## CsCdIn2As3 [P4_2/mmc]
r²SCAN results
volume per atom: 31.1 A^3/atom

## Nb2CBi [P-3m1]
r²SCAN results
volume per atom: 18.2 A^3/atom

## Sb4Te [C2/m]
r²SCAN+D4 results
volume per atom: 32.0 A^3/atom

## Mo2SnB2 [I-4m2]
r²SCAN results
volume per atom: 13.3 A^3/atom

## Ga2Al4O9 [C2/m]
r²SCAN results
volume per atom: 9.7 A^3/atom

## Mg3Sc(AsO4)(SO4)3 [P-4m2]
r²SCAN results
volume per atom: 10.6 A^3/atom

## Ca2MgCdAs2Te [R3m]
r²SCAN+rVV10 results
volume per atom: 25.8 A^3/atom

## Pb3O2(OH)2·H2O [P4_2/nmc]
vdW-DF-cx results
volume per atom: 16.4 A^3/atom

## Rb2C9 [P6/mmm]
r²SCAN results
volume per atom: 12.7 A^3/atom

## Lu2RuAl [Amm2]
r²SCAN results
volume per atom: 21.0 A^3/atom

## Ru2TiGe [P6_3/mmc]
HSE results
volume per atom: 14.9 A^3/atom

## LaRh2P [Cmcm]
r²SCAN results
volume per atom: 18.3 A^3/atom